Within r²SCAN, a substitutional Zn impurity at the Ga site adjacent to the F interstitial (Zn(Ga)–Fᵢ) in GaN (remark: Zn_Ga–F_i can rearrange into a lower defect) is found to have a charge-state transition level (0/-) referenced to the VBM of 0.60 eV and a charge-state transition level (-/2-) referenced to the VBM of 0.94 eV.